Computed values

Compound  Symmetry  Functional  Result  lab value
antiperovskite InTi3N  -  r2SCAN  cell length a 4.182 Å; mass per unit volume 6.186 g/cm3; average nearest-neighbour interatomic distance 2.264 Å  a = 4.19 Å (perovskite), density = 6.15 g/cm³ (cubic, X-ray density)
Mg2Be2STe3  P-4m2, tetragonal  PBEsol  lowest optical phonon frequency at Γ (imaginary shown as negative) 28.97 cm^-1; mean electronic dielectric constant ε∞ 6.404; mean long-wavelength refractive index 2.531; Δn (ne − no) 0.008  -
SnPbSTe  P2/m, monoclinic  GAM  mean atomic volume 32 A^3/atom  -
In4SnS7  P-3m1, trigonal  mTASK  directionally averaged hole effective mass (harmonic mean) 0.924 mₑ  -